Calculations on a chlorine-on-antimony substitution in zinc blende InSb (space group #216) with r2SCAN+rVV10 yield a Bader charge of the Cl atom in charge state +2 of -0.70 e.
Calculations on a chlorine-on-nitrogen substitution in Al7 In1 N8 (space group #8) (ordered alloy, Wyckoff position 2a, coordinated by 4 Al at an average distance of 1.94 Å) with r2SCAN yield a Bader charge of the Cl atom in charge state +2 of -0.97 e.